Compound	Space group	Method	Ionisation energy of a hydrogen-like donor [meV]	Orbit radius of a donor electron in the hydrogenic model [Å]	ε_static (point-charge screening)
Cd2ZnS3	Imm2	DFT (r2SCAN)	29.9	26.5	9.1
HgCd3S4	I-42m	r²SCAN+rVV10	14.0	45.8	11.2
gamma-indium(III) selenide	-	r²SCAN+rVV10	15.3	38.9	12.1
Ca6ZrSe8	Fm-3m	r²SCAN+rVV10	118.5	5.15	12.1